Simulation summary

compound, symmetry, method, remark, mixing energy relative to Pb2GeTe3 and Pb2GeSe3 in the Immm structure [meV/atom]
monoclinic Pb2GeTe2Se, C2/c, PET-OMAD-S (machine-learned potential), doubtful: the cell and its end members may not have kept one structure, 3.984
monoclinic ordered Pb2GeTe0.5Se2.5, C2/m, r2SCAN meta-GGA, doubtful: the cell and its end members may not have kept one structure, 3.569